Simulation summary

hafnon (hafnium(IV) silicate), boron–titanium complex (BSi–TiHf), charge -1, C2v symmetry, local vibrational mode: the highest of 4, in a phonon gap by DFT-r2SCAN -> share of the mode's kinetic energy (on the defect's B) 0.56, share of the mode's kinetic energy (on an O 1.48 Å from the defect's B, the higher in share of 2 such) 0.06, share of the mode's kinetic energy (on an O 1.48 Å from the defect's B, the lower in share of 2 such) 0.06, angle of the motion from the c axis (for the defect's B) 90 degrees